First-principles data

[ωB97X-D3(BJ)] pre-reactive complex for the protonolysis reaction NbCl₅ + N₂H₄ → Nb(NH₂NH)Cl₄ + HCl in the gas phase, 2S+1 = 1: Nb-Cl internuclear distance for the bond broken in going from reactants to products = 2.32 Å, MBO of the Nb–Cl bond that breaks in the reaction = 1.09, H-N internuclear distance for the bond broken in going from reactants to products = 1.02 Å, MBO of the H–N bond that breaks in the reaction = 0.98, separation of the niobium and nitrogen atoms between which the reaction forms a bond = 2.34 Å, MBO(Nb–N) for the bond formed during the reaction = 0.52
[ωB97X-D3(BJ)] encounter complex of NbCl₅ and SiF₂ preceding the gas-phase insertion that yields Nb(SiClF₂)Cl₄, 2S+1 = 1: Nb-Cl internuclear distance for the bond broken in going from reactants to products = 2.47 Å, MBO of the Nb–Cl bond that breaks in the reaction = 0.73, separation of the niobium and silicon atoms between which the reaction forms a bond = 3.37 Å, MBO(Nb–Si) for the bond formed during the reaction = 0.05, separation of the silicon and chlorine atoms between which the reaction forms a bond = 2.50 Å, MBO(Si–Cl) for the bond formed during the reaction = 0.46